Simulation summary

1. dried amorphous SiO2 surface exposing strained Si sites (free OH density 1.4 nm⁻²), MoO2Cl2 adsorbed on a full inhibitor layer of aniline (bound by aniline → C6H6N* + H*; 1.4 per nm²), 1.45 nm² supercell, gas pressure 10 Pa: transition-state theory on rev-vdW-DF2//r²SCAN+rVV10 (remark: not checked against measurements; one patch of a glass that a learned potential made; the slab has a lower form; with estimated vibrations) lg θeq for molecular adsorption at 400 °C, with no reactions considered -10.4